First-principles data

- monoclinic zirconium oxide, Cl–Nb complex (Cl(O)–Nb(Zr)), charge 0, spin 1, on the O site with 3 Zr at a mean 2.09 Å, about C1 symmetry, nucleus: Nb with 6 O at 2.11 to 2.24 Å and 1 Cl at 2.36 Å, part of the defect and with the most spin: HSE06 hybrid DFT (remark: not checked against measurements) quadrupole coupling eQVzz/h of ⁹³Nb 44.4 MHz, field-gradient asymmetry η 0.49
- monoclinic hafnium dioxide, Nb–Sr complex (Nb(Hf)–Sr(Hf)), charge -2, spin 1/2, about C1 symmetry, nucleus: Nb with 7 O at 1.93 to 2.32 Å, part of the defect and with the most spin: r²SCAN on HSE06 geometries (remark: not checked against measurements) quadrupole coupling eQVzz/h of ⁹³Nb -99.5 MHz
- rutile tin(IV) oxide, Nb–vacancy complex (Nb(Sn)–Vac(Sn)), charge -2, spin 1/2, about C1 symmetry, nucleus: Nb with 6 O at 1.80 to 2.17 Å, part of the defect, 5.02 Å from the atom with the most spin: r²SCAN on HSE06 geometries (remark: not checked against measurements) quadrupole coupling eQVzz/h of ⁹³Nb 60.8 MHz